Calculated properties

At the r2SCANh level, As2S3 (P21/m) shows a reflectance at 589 nm of 50.94 %, a refractive index at 193 nm of 1.386 and an extinction coefficient at 193 nm of 2.060. In the lab, As2S3 (amorphous) shows a refractive index of 2.4 (fiber glass).
At the DFT-PBEsol level, Cd2Zn2STe3 (R3m) (on the lattice of Hg2Zn2STe3) (remark: doubtful: the gap is so narrow that the bands may be crossed or inverted) shows a computed band gap of 0.1 eV.